Simulation summary

r²SCAN+U predicts that monoclinic PuUTl2Br8 [P2/m, monoclinic] has a theoretical E_g^dir of 0.43 eV and a theoretical E_gap with SO coupling of 0.39 eV.
HSE06 predicts that monoclinic C11H16BrN [P21, monoclinic] has a theoretical E_g^dir of 5.02 eV and a theoretical E_gap with SO coupling of 4.90 eV.
HSE06 predicts that C14H15NO3 [P21] has a theoretical E_g^dir of 5.07 eV and a theoretical E_gap with SO coupling of 5.03 eV.
HSE06 predicts that orthorhombic PaNiRbS3 [Cmcm, orthorhombic] has a theoretical E_g^dir of 1.52 eV, a theoretical E_gap with SO coupling of 1.44 eV and a theoretical lowest direct energy gap with spin–orbit effects of 1.44 eV.